Computed values

## Hf3PdO in Cmcm
DFT (PBEsol) results
formation energy: -1.39 eV/atom

## Sr2NiF6 in P-3m1
DFT (r2SCAN) results
formation energy: -3.53 eV/atom

## In5Zn in Pmma
MACE-MPA-0 (machine-learned potential) results
formation energy: 0.04 eV/atom

## Cr3Sn in Pm-3n
DFT (PBEsol) results
formation energy: 0.22 eV/atom

## Ti5Mo6Cu in Immm
DFT (r2SCAN) results
formation energy: 0.07 eV/atom

## Ba2Zn7Cd in P-4m2
DFT (r2SCAN) results
formation energy: -0.20 eV/atom

## In6PSb5 in Pmmm
SCAN+rVV10 results
remark: doubtful: it includes the strain energy of another functional's geometry
formation energy: 0.14 eV/atom

## Sr3CuPtO6 in C2/c
DFT (PBEsol) results
formation energy: -1.95 eV/atom

## HfTi2CrC4 in C2/m
SOGGA results
remark: doubtful: it includes the strain energy of another functional's geometry
formation energy: -0.59 eV/atom

## Co2PtNi in Amm2
SevenNet-l3i5 (machine-learned potential) results
formation energy: -0.08 eV/atom

## Hg2Pt2Ga in Immm
rSCAN results
remark: doubtful: it includes the strain energy of another functional's geometry
formation energy: -0.24 eV/atom

## C14H4S12 in P-1
MACE-MPA-0 (machine-learned potential) results
remark: doubtful: it includes the strain energy of another functional's geometry
formation energy: 0.23 eV/atom

## Ag5Pt5Sn2 in Pmmm
MS-B86bl results
remark: doubtful: it includes the strain energy of another functional's geometry
formation energy: -0.12 eV/atom

## Fe5Ga in P4/mmm
PET-OMat-S (machine-learned potential) results
formation energy: -0.03 eV/atom

## Sn3Si4C2Ge5 in R3m
DFT (PBEsol) results
formation energy: 0.39 eV/atom

## Mg3Hg2ZnTe6 in Cm
DFT (PBEsol) results
formation energy: -0.52 eV/atom

## ZnWN2 in P63mc
mBEEF results
formation energy: -0.28 eV/atom

## CaSF6 in C2/m
MS1 results
remark: doubtful: it includes the strain energy of another functional's geometry
formation energy: -2.21 eV/atom

## CeZnCd in P63/mmc
DFT (r2SCAN) results
remark: doubtful: it includes the strain energy of another functional's geometry
formation energy: -0.28 eV/atom

## Ba2Mg4Au2ZnCd in P4mm
PET-OMat-S (machine-learned potential) results
formation energy: -0.41 eV/atom

## La3In4Ge2 in C2/m
OFR2 results
remark: doubtful: it includes the strain energy of another functional's geometry
formation energy: -0.67 eV/atom

## Au2CdGeSe4 in Amm2
DFT (PBEsol) results
formation energy: -0.10 eV/atom

## PtPbH6 in R-3m
RPA@r2SCAN results
formation energy: 0.11 eV/atom

## Hf2MnRu3 in R-3m
PET-OMat-S (machine-learned potential) results
formation energy: -0.39 eV/atom